formula	space group	case	functional	E_ads(H) with this run's functional [eV]
Ba2GaN	#62	(013)-oriented surface	r²SCAN	-0.73
Cu2CdO4	#88	(211)-oriented surface	r²SCAN	-2.97
stannite Ag2ZnSnS4	-	(001)-oriented surface, slab: large	r²SCAN+rVV10	0.67
Cu(NH3)2(C2N3)2	P21/c	(10-2) surface	r²SCAN+rVV10	-0.50